Simulation summary

TiTaNb2C2 (P3m1) | DFT-PBE | DOS within ~0.4 eV of EF: 0.589 states/eV per atom
TaNBr (P3m1) | PBE+D3(BJ) | DOS within ~0.4 eV of EF: 0.424 states/eV per atom